Crystal, Symmetry, Method, Density of states within about 0.2 eV of the Fermi level [states/eV per atom]
TaNbO4, Cmmm, r²SCAN+rVV10, 0.435